optB88-vdW+U+SOC run on In3Ni2 in #164, Er substituting for In (11-fold site), 1 in every 18 substituted finished: density of states within about 0.4 eV of the Fermi level = 0.375 states/eV per atom, net spin moment of the cell = 2.977 μB, largest spin moment on one atom = 2.867 μB, largest orbital moment on one atom, in size = 2.127 μB
HSE06 hybrid DFT run on TiTaO4 in P21/c finished: density of states within about 0.4 eV of the Fermi level = 0.002 states/eV per atom, largest spin moment on one atom = 0.743 μB
r2SCAN meta-GGA run on Sn3Si4C3 in P1, neutral C vacancy (site 3 of 3), 30-atom cell finished: density of states within about 0.4 eV of the Fermi level = 0.241 states/eV per atom
HSE06 hybrid DFT run on Ti8Co5Ir3 in I4/mmm finished: density of states within about 0.4 eV of the Fermi level = 0.401 states/eV per atom, spin polarisation near the Fermi level = 66.84 %, largest spin moment on one atom = 1.836 μB
HISS run on AsLa2Se in #141, neutral La vacancy, simulation box of 32 atoms finished: density of states within about 0.4 eV of the Fermi level = 0.247 states/eV per atom
TPSS run on Ba3HfP6Zr2 in #12 finished: density of states within about 0.4 eV of the Fermi level = 0.207 states/eV per atom
r2SCAN-L run on Fe5Hf in #216, Cu substituting for Fe (16-fold site), 1 in every 20 substituted finished: density of states within about 0.4 eV of the Fermi level = 0.723 states/eV per atom, spin polarisation near the Fermi level = -22.73 %, net spin moment of the cell = 40.38 μB, largest spin moment on one atom = 2.931 μB
OFR2 run on BaIrP in #64 finished: density of states within about 0.4 eV of the Fermi level = 0.471 states/eV per atom